DFT results

| compound | space group | functional | total (electronic + ionic) dielectric constant |
|---|---|---|---|
| MgZnSi2O6 | I222 | r²SCAN | 5 |